We ran DFT (r2SCAN) on an In$_{Cd}$ center in CdHg$_{2}$Zn$_{2}$S$_{5}$ [#160] (1 out of 4) and found that its substitutional energy is 0.7 eV. We ran GAM on Be$_{2}$Si$_{2}$AsP$_{3}$ [#5] and found that its hole effective mass m$_{h}$* harmonically averaged over directions is 0.320 m₀, its Voigt–Reuss–Hill shear modulus is 71.62 GPa, its E$_{Hill}$ is 169.2 GPa, its max. Γ phonon freq. (computed cell) is 568.9 cm-1, its enthalpy of mixing ΔH$_{mix}$ from the I$\bar{4}$2d end members BeSiP$_{2}$ and BeSiAs$_{2}$ is 7.552 meV atom⁻¹ and its ν (Hill average) is 0.181.